First-principles data

gallium nitride, interstitial O (O_i), net spin 1 μB at charge -1 and 0 μB at charge -2, in a metastable form at charge -2 | DFT-r2SCAN (remark: one charge is never the lowest (negative U); such values missed their lab check) | emission linewidth at 0 K for hole capture by the -2 charge state: 0.42 eV
4H-silicon carbide, F–vacancy defect pair (F_C–v_Si), on the hexagonal site of Si and the quasi-cubic site of C, net spin 2 μB at charge +1 and 1 μB at charge 0, in a metastable form at charge 0 | HISS (remark: such values missed their lab check) | emission bandwidth at 0 K for electron capture by a center of charge +1: 0.45 eV | emission linewidth at 0 K for hole capture by the 0 charge state: 0.40 eV
β-gallium oxide, Te-on-O substitution (Te_O), on the O site with 3 Ga neighbours at a mean 1.91 Å, net spin 1 μB at charge +1 and 0 μB at charge 0 | HISS (remark: one charge is never the lowest (negative U); the host also self-traps holes; such values missed their lab check) | emission linewidth at 0 K for hole capture by the 0 charge state: 0.46 eV
monoclinic hafnium oxide in P21/c, No. 14, interstitial Rh (Rh_i), net spin 0 μB at charge +1 and 1 μB at charge 0 | DD-r2SCAN (remark: one charge is never the lowest (negative U); the host also self-traps holes; such values missed their lab check) | emission linewidth at 0 K for hole capture by the 0 charge state: 0.54 eV
beta-Si3N4 in P63/m, As on N's site, on the N site with 3 Si neighbours at a mean 1.74 Å, net spin 1 μB at charge -1 and 0 μB at charge -2, in a metastable form at charge -2 | DFT-HSE06 (remark: one charge is never the lowest (negative U); such values missed their lab check) | emission linewidth at 0 K for hole capture by the -2 charge state: 0.73 eV
diamond-cubic Ge in Fd-3m, Se on Ge's site, net spin 1 μB at charge +1 and 0 μB at charge 0 | DD-r2SCAN (remark: such values missed their lab check) | emission bandwidth at 0 K for electron capture by a center of charge +1: 0.03 eV | emission linewidth at 0 K for hole capture by the 0 charge state: 0.03 eV
zinc-blende Si0.5Ge0.5 in F-43m, No. 216, Ta-on-Si substitution (Ta_Si), an ordered alloy, net spin 1 μB at charge 0 and 2 μB at charge -1 | HISS (remark: such values missed their lab check) | emission bandwidth at 0 K for electron capture by a center of charge 0: 0.06 eV | emission linewidth at 0 K for hole capture by the -1 charge state: 0.06 eV
silicon, Zn–Ni defect pair (Zn_Si–Ni_i), net spin 2 μB at charge 0 and 1 μB at charge -1 | DD-r2SCAN (remark: the spin is unsure; such values missed their lab check) | emission bandwidth at 0 K for electron capture by a center of charge 0: 0.09 eV | emission linewidth at 0 K for hole capture by the -1 charge state: 0.09 eV
bixbyite indium oxide in Ia-3, No. 206, missing In atom (v_In), on the In site with 6 O neighbours at a mean 2.19 Å, net spin 3 μB at charge +2 and 2 μB at charge +1 | DFT-HSE06 (remark: the same atoms are lower as another defect; the spin is unsure; such values missed their lab check) | emission bandwidth at 0 K for electron capture by a center of charge +2: 0.47 eV
monoclinic ZrO2 in P21/c, Ru on Zr's site, net spin 1 μB at charge -1 and 0 μB at charge -2 | DD-r2SCAN (remark: the host also self-traps holes; such values missed their lab check) | emission linewidth at 0 K for hole capture by the -2 charge state: 0.53 eV
wurtzite ZnO in P63mc, Rh on Zn's site, net spin 1 μB at charge +2 and 2 μB at charge +1 | DD-r2SCAN (remark: such values missed their lab check) | emission bandwidth at 0 K for electron capture by a center of charge +2: 0.51 eV
indium phosphide, O-on-P substitution (O_P), net spin 0 μB at charge +1 and 1 μB at charge 0 | DFT-HSE06 (remark: such values missed their lab check) | emission linewidth at 0 K for hole capture by the 0 charge state: 0.13 eV
sapphire (alumina), Sb-on-Al substitution (Sb_Al), net spin 0 μB at charge 0 and 1 μB at charge -1 | DD-r2SCAN (remark: such values missed their lab check) | emission linewidth at 0 K for hole capture by the -1 charge state: 0.62 eV
rutile titanium dioxide in P42/mnm, No. 136, Ag-on-Ti substitution (Ag_Ti), net spin 0 μB at charge -1 and 1 μB at charge -2, in a metastable form at charge -2 | DFT-r2SCAN (remark: the spin is unsure; a lower electronic state was found; depends on the cell's size; such values missed their lab check) | emission bandwidth at 0 K for electron capture by a center of charge -1: 0.52 eV
aluminum nitride, Zr-on-Al substitution (Zr_Al), net spin 1 μB at charge 0 and 2 μB at charge -1 | DFT-HSE06 (remark: such values missed their lab check) | emission linewidth at 0 K for hole capture by the -1 charge state: 0.49 eV
alpha-quartz silica, P-on-Si substitution (P_Si), net spin 1 μB at charge 0 and 0 μB at charge -1, in a metastable form at charge -1 | HISS (remark: one charge is never the lowest (negative U); such values missed their lab check) | emission linewidth at 0 K for hole capture by the -1 charge state: 0.79 eV
HfSiO4 in I41/amd, vacancy of Si, net spin 2 μB at charge -2 and 1 μB at charge -3 | DD-r2SCAN (remark: one charge is never the lowest (negative U); the spin is unsure; such values missed their lab check) | emission bandwidth at 0 K for electron capture by a center of charge -2: 0.56 eV | emission linewidth at 0 K for hole capture by the -3 charge state: 0.55 eV
ordered Hf0.5Zr0.5O2 in Pc, No. 7, Cu-on-Hf substitution (Cu_Hf), net spin 1 μB at charge -2 and 0 μB at charge -3 | HISS (remark: the host also self-traps holes; such values missed their lab check) | emission linewidth at 0 K for hole capture by the -3 charge state: 0.54 eV
zinc-blende GaAs in F-43m, Si on Ga's site next to a vacancy of As, net spin 0 μB at charge 0 and 1 μB at charge -1 | DD-r2SCAN (remark: the same atoms are lower as another defect; such values missed their lab check) | emission linewidth at 0 K for hole capture by the -1 charge state: 0.11 eV
sinoite (disilicon dinitride oxide), missing Si atom (v_Si), net spin 1 μB at charge -1 and 0 μB at charge -2, in a metastable form at charge -1 | HISS (remark: one charge is never the lowest (negative U); such values missed their lab check) | emission bandwidth at 0 K for electron capture by a center of charge -1: 0.72 eV | emission linewidth at 0 K for hole capture by the -2 charge state: 0.70 eV
CuAu-I ordered In0.5Ga0.5As in P-4m2, No. 115, missing In atom (v_In), net spin 2 μB at charge -1 and 1 μB at charge -2 | HISS (remark: such values missed their lab check) | emission linewidth at 0 K for hole capture by the -2 charge state: 0.09 eV